Computed values

r²SCAN+rVV10 with HSE06 band edges predicts that cubic GaN(110) grown on cubic BP(110) has a valence band lineup (GaN measured from BP) of -1.97 eV and a conduction band lineup (GaN measured from BP) of -0.917 eV.
r²SCAN+rVV10 predicts that a (1 1 1) slab of rock-salt HgO (remark: perhaps lowered by a distortion) has a surface energy σ of 1.8 J/m^2.
r²SCAN+rVV10 with HSE06 band edges predicts that F-43m ZnSe(110) on P-43m Cu3NbSe4(110) has a valence band lineup (ZnSe measured from Cu₃NbSe₄) of -0.616 eV and a conduction band lineup (ZnSe measured from Cu₃NbSe₄) of -0.422 eV.
r²SCAN+rVV10 predicts that the rhombohedral Al₂O₃(011̄2)/trigonal CaMg₂N₂(101̄1) interface, coincidence cell 2 has an interface separation energy of 1.58 J/m^2, a shortest nearest-neighbor distance across the interface of 1.92 Å and an interface dipole of 1.56 eV.
r²SCAN+rVV10 gives the cubic KH(100)/cubic RbF(100) interface an interface separation energy of 0.461 J/m^2, a shortest nearest-neighbor distance across the interface of 2.71 Å and an interface dipole of 0.718 eV.
HSE06 with r²SCAN's spin-orbit shift gives the 2D heterostructure PtSTe/HfS₂ (remark: unreliable, as it has next to no gap) a calculated energy gap of HfS₂ of 2.01 eV and a calculated energy gap of PtSTe of 1.23 eV.
DFT-r2SCAN predicts that Ca8TeS7 (Fm-3m) has a net magnetic moment μ of 0.0 μB per atom.
r²SCAN+rVV10 with HSE06 band edges gives cubic ZnTe(100) grown on orthorhombic FeAs₂(101) a valence band lineup (ZnTe measured from FeAs₂) of -0.306 eV and a conduction band lineup (ZnTe measured from FeAs₂) of 0.405 eV.
DFT-r2SCAN predicts that Ba on Ge(111) has an interface energy per unit area of -1.54 J/m^2.
DFT-HSE06 gives tetragonal Cl₂InTl (P4/mmm) a HSE06 density-of-states hole mass mdh of 0.68 m_0, a Nv*K* for holes (HSE06) of 2.4, a HSE06 hole effective mass along the lightest direction of 0.33 m_0, a largest eigenvalue of the HSE06 hole effective mass tensor of 0.55 m_0, a smallest HSE06 direct gap between the top two valence bands near the band edge of 2.00 eV and an assured p-type complexity factor at the HSE06 level of 1.3.
r²SCAN+rVV10 predicts that the hexagonal YSi₂(101̄0)/cubic SrTiO₃(100) interface, coincidence cell 4 (remark: this method failed a lab check: work of separation) has an interface separation energy of 1.07 J/m^2.
r²SCAN+rVV10 predicts that the cubic Pt(110)/tetragonal Dy₂O₂Te(103) interface has a shortest nearest-neighbor distance across the interface of 2.11 Å and an interface dipole of 1.75 eV.
r²SCAN+rVV10 gives the cubic YH₂(111)/cubic CaF₂(111) interface, coincidence cell 2 a shortest nearest-neighbor distance across the interface of 2.25 Å and an interface dipole of 1.45 eV.
r²SCAN with HSE06 band edges predicts that the Pt₂Ge/InAlP₂(001) interface (remark: this method failed a lab check: a barrier's change between two contacts on one III–V crystal; this method failed a lab check: a barrier's change between two nitrides or other such compounds on Si or Ge) has an Ec − EF at the interface of 0.937 eV and an EF − Ev at the interface of 1.30 eV.
r²SCAN+rVV10 predicts that MoSi₂(110)/1L α-In₂Se₃ (tetrahedral In down) (remark: the sheet didn't stay whole) has an unrelaxed work of separation W_sep of 1.90 J/m^2, an interlayer distance of 2.39 Å, a work function Φ of the contact of 4.19 eV and a change in E_vac after adding the 2D layer of 1.06 eV.
an estimate of the branch point (r²SCAN+rVV10) predicts that tetragonal Cd₂F₄Sb₂Sr₃ (I4/mmm) has an E_CNL − EV of -0.78 eV.
DFT-HSE06 predicts that cubic ordered BaHf₀.₅Ti₀.₅O₃ (Fm3̄m) has a calculated direct band gap of 3.99 eV and a calculated energy gap including spin-orbit interaction of 3.96 eV. In experiments on BaHf0.5Ti0.5O3 (alloy, amorphous), the optical gap is 4.6 eV (film, spectroscopic ellipsometry).
r²SCAN+rVV10 predicts that the cubic TbHg(110)/cubic ZnS(110) interface has a shortest nearest-neighbor distance across the interface of 2.77 Å and an interface dipole of -0.709 eV.
r²SCAN+rVV10 predicts that the cubic NdMg₂(111)/rhombohedral CaCN₂(112̄0) interface (remark: this method failed a lab check: work of separation) has an interface separation energy of 0.858 J/m^2.
r²SCAN+rVV10 predicts that the orthorhombic ZrO₂(110)/cubic PbS(110) interface has an interface separation energy of 0.878 J/m^2, a shortest nearest-neighbor distance across the interface of 2.31 Å and an interface dipole of -0.472 eV.
DFT-r2SCAN predicts that TiO2(B) (C2/m) has a net magnetic moment μ of 0.0 μB per atom.
r²SCAN with hybrid band edges gives the a-AlO₀.₆N₀.₆/4H-SiC heterojunction (remark: a learned potential made the glass) a valence band discontinuity (barrier for holes) of 1.22 eV.
DFT-r2SCAN predicts that the (11-20) surface of Y3Ni2RuAl3 (P-62m) (no spin) has a surface energy σ of 1.4 J/m^2.
r²SCAN+rVV10 with HSE06 band edges predicts that P42/ncm AuI(001) on Pnma MgB4(001) has a valence band lineup (AuI measured from MgB₄) of -0.427 eV and a conduction band lineup (AuI measured from MgB₄) of 1.00 eV.
r²SCAN+rVV10 predicts that the TaN(112̄0) (P6̄m2)/tetragonal TaO₂(100) interface has an interface separation energy of 4.98 J/m^2, a shortest nearest-neighbor distance across the interface of 2.11 Å and a work function of TaN minus that of TaO₂ of 0.293 eV.
DFT-r2SCAN predicts that the Sr/SiGe(110) interface has an interface energy per unit area of -0.829 J/m^2.
r²SCAN+rVV10 with HSE06 band edges gives tetragonal BaTiO₃(110) grown on tetragonal CuInSe₂(110) a valence band lineup (BaTiO₃ measured from CuInSe₂) of -2.55 eV and a conduction band lineup (BaTiO₃ measured from CuInSe₂) of -0.00612 eV.
r²SCAN+rVV10 predicts that Im-3m Fe(100) on R-3m CuAlO2(01-12) has a shortest nearest-neighbor distance across the interface of 2.00 Å and an interface dipole of 0.352 eV.
r²SCAN+rVV10 predicts that the cubic NbRh₃(111)/hexagonal Ru(0001) interface has an interface separation energy of 5.77 J/m^2, a shortest nearest-neighbor distance across the interface of 2.66 Å and a work function of NbRh₃ minus that of Ru of -0.00979 eV.
QSGW predicts that tetragonal Al₂HgMg₄Te₈ (I4̄m2) has a minimum direct band gap (QSGW) of 2.50 eV.
r²SCAN+rVV10 predicts that Fm-3m RbCl(100) on P-4m2 InGaSb2(100) [zincblende (110)], fit 3 has an interface separation energy of 0.199 J/m^2, a shortest nearest-neighbor distance across the interface of 2.77 Å and an interface dipole of -1.17 eV.
DFT-PBEsol gives TaVCr (Cmcm) a crystal density of 11.19 g/cm³, a formation energy with respect to competing phases of 30 meV atom⁻¹ and a DOS(EF) of 0.64 per eV per atom.